Calculated properties

Task: estimate the mTASK result for tetragonal C1 F6 Rb2 (P-421m).
Answer: theoretical mTASK band gap 9.32 eV